Calculated properties

| Crystal | System | Theory | Remark | Result |
|---|---|---|---|---|
| fluorine incorporated in place of oxygen in an amorphous InGaZnO4 network quenched at 3 kelvin per picosecond | at an O site originally bonded to Zn at 1.99 Å, In at 2.03 Å, In at 2.05 Å | r²SCAN | a learned potential made the glass; not checked against measurements; one site in one model | reaction energy of filling the O vacancy (negative if favourable) (from ½F2, charge 0 when empty and +1 when filled, Fermi level at the conduction band minimum) -4.19 eV; reaction energy of filling the O vacancy (negative if favourable) (from ½F2, charge +2 when empty and +1 when filled, Fermi level at the conduction band minimum) -4.62 eV |
| Cl on O's site in amorphous Ga2O3 | at an O site originally bonded to Ga at 1.81 Å, Ga at 1.89 Å, Ga at 1.90 Å | HISS | a learned potential made the glass; not checked against measurements; one site in one model | reaction energy of filling the O vacancy (negative if favourable) (from ½Cl2, charge 0 when empty and +1 when filled, Fermi level at the conduction band minimum) -0.13 eV; reaction energy of filling the O vacancy (negative if favourable) (from ½Cl2, charge +2 when empty and +1 when filled, Fermi level at the conduction band minimum) -4.00 eV |